a-InGaZnO4, O atom (bonded to 1 Ga and 3 Zn; 2.92 Å from the defect) at an O vacancy holding one H (charge +1; as H on metal; the missing O was bonded to 3 In and 1 Zn; nearest metals Zn at 1.8 Å, In at 2.2 Å, In at 2.3 Å, In at 2.5 Å and Zn at 3.0 Å)
functional: LAK on r2SCAN geometries
remark: such values missed their lab check; a learned potential made the glass; the sign means little, as η is near 1
nuclear quadrupole coupling constant C_Q of ¹⁷O: -1.68 MHz

amorphous indium gallium zinc oxide with an atomic ratio of In:Ga:Zn = 2:2:1, O atom (bonded to 2 Ga and 1 Zn at 1.81 to 1.99 Å), pristine structure from quench run 8
functional: HSE06 on r2SCAN geometries
remark: such values missed their lab check; a learned potential made the glass
nuclear quadrupole coupling constant C_Q of ¹⁷O: 5.20 MHz

amorphous indium gallium zinc oxide with an atomic ratio of In:Ga:Zn = 1:3:6, O atom (bonded to 1 In, 1 Ga and 2 Zn; 3.22 Å from the defect) at an O vacancy holding two H (charge +2; as one H on metal and a hydroxyl; the missing O was bonded to 1 Ga and 3 Zn; nearest metals Ga at 1.8 Å, Zn at 2.1 Å, Zn at 2.3 Å, Zn at 2.8 Å and Zn at 3.3 Å)
functional: HSE06 on r2SCAN geometries
remark: such values missed their lab check; a learned potential made the glass; the structure isn't a minimum in HSE06
nuclear quadrupole coupling constant C_Q of ¹⁷O: -3.19 MHz

amorphous indium gallium zinc oxide with an atomic ratio of In:Ga:Zn = 3:1:2, O atom (bonded to 1 In, 1 Ga and 2 Zn at 1.85 to 2.43 Å), pristine structure from quench run 3
functional: HSE06 on r2SCAN geometries
remark: such values missed their lab check; a learned potential made the glass
nuclear quadrupole coupling constant C_Q of ¹⁷O: -3.97 MHz

a-Ga-Zn-O (cation ratio Ga:Zn = 1:5), O atom (bonded to 2 Ga and 1 Zn; 2.50 Å from the defect) at interstitial H (charge -1; as a hydroxyl; nearest metals Zn at 2.4 Å, Zn at 2.4 Å, Zn at 2.4 Å, Ga at 2.9 Å and Zn at 2.9 Å)
functional: LAK on r2SCAN geometries
remark: such values missed their lab check; a learned potential made the glass; metals trap two of the electrons, and in HSE06 such forms are almost never as stable as charge +1
nuclear quadrupole coupling constant C_Q of ¹⁷O: 4.78 MHz

amorphous In-Ga-Zn oxide (In:Ga:Zn = 3:1:1), O atom (bonded to 4 In and 1 Zn at 2.24 to 2.38 Å), defect-free, quenched sample 3
functional: r2SCAN with semicore states
remark: such values missed their lab check; a learned potential made the glass
nuclear quadrupole coupling constant C_Q of ¹⁷O: -2.93 MHz

a-In-Ga-O (cation ratio In:Ga = 1:1), O atom (bonded to 2 In and 1 Ga at 1.89 to 2.14 Å), pristine structure from quench run 4
functional: r2SCAN
remark: such values missed their lab check; a learned potential made the glass
nuclear quadrupole coupling constant C_Q of ¹⁷O: 4.79 MHz
asymmetry parameter η of the electric field gradient tensor: 0.81

amorphous In-Zn oxide (In:Zn = 2:1), O atom (bonded to 4 In at 2.09 to 2.17 Å), defect-free, quenched sample 2
functional: r2SCAN
remark: such values missed their lab check; a learned potential made the glass
nuclear quadrupole coupling constant C_Q of ¹⁷O: 0.76 MHz
asymmetry parameter η of the electric field gradient tensor: 0.31